Computed values

r²SCAN+SOC run on MgScPt4Si2 [Amm2], neutral Sc-on-Pt antisite (site 1 of 2), 24-atom cell finished: DOS near E_F (about ±0.4 eV) = 0.364 states/eV per atom
BEEF-vdW run on Ti3Ge [Cmcm] finished: DOS near E_F (about ±0.4 eV) = 1.129 states/eV per atom
HSEsol run on Ti2Pd3Te8Se2 [P3m1] finished: DOS near E_F (about ±0.4 eV) = 0.454 states/eV per atom
r²SCAN run on Ni5Cu3In4 [P2/m], Ge substituting for In (next to 3 Cu and 7 Ni), 1 in 8 finished: DOS near E_F (about ±0.4 eV) = 0.486 states/eV per atom
GGA-PBEsol run on PtAu4 [I4/m], neutral gold vacancy (V(Au)), 30 atoms per supercell finished: DOS near E_F (about ±0.4 eV) = 0.387 states/eV per atom
mBEEF run on Ti6VSb2 [P-62m], neutral antimony on the titanium site (Sb(Ti)) (13-fold site), 27 atoms per supercell finished: DOS near E_F (about ±0.4 eV) = 0.980 states/eV per atom
GGA-PBEsol run on Sc5CoZn4 [P4/mmm], mercury at the zinc position (Hg(Zn)) (8-fold site), substituted fraction x = 1/16 finished: DOS near E_F (about ±0.4 eV) = 0.781 states/eV per atom, spin polarisation near the Fermi level = 0.13 %
GGA-PBEsol run on Sr2AuGe3 [Fmmm] finished: DOS near E_F (about ±0.4 eV) = 0.273 states/eV per atom